Mg2HgZn3Se6 (magnesium mercury zinc selenide) (P3m1) by HSE06 → volume 25.2 Å^3/atom
Cd2HgTe3 (cadmium mercury telluride) (P3m1) by r2SCAN → volume 35.3 Å^3/atom